C dangling bond (backed by three Si, a C adatom over a second-layer C) near the interface of SiO2 on the polar faces of 4H-SiC, 0.4 Å into the amorphous SiO2 from interface 1, the Si face, (0001), of 4H-SiC against SiO2 by HSE06 (remark: one site in one model; one charge is only metastable; this method missed its lab check) → position of the 0/-1 charge transition level relative to the valence-band maximum of 4H-SiC 3.26 eV